DFT results

With LDA, we obtain for ZrTaSTe3 in P3m1 (remark: doubtful: it includes the strain energy of another functional's geometry) a heat of formation of -0.75 eV atom⁻¹. With LDA, we obtain for Ba3Ta2O3S4 in P6_3 a heat of formation of -2.51 eV atom⁻¹. With HSE, we obtain for NiGeO3 in R32 (R32 chemical order, 88% hetero-pairs) (remark: not the ground state) a heat of formation of -1.56 eV atom⁻¹. Calculations on MgCdZn2O4 in Cmmm with r²SCAN yield a heat of formation of -1.80 eV atom⁻¹.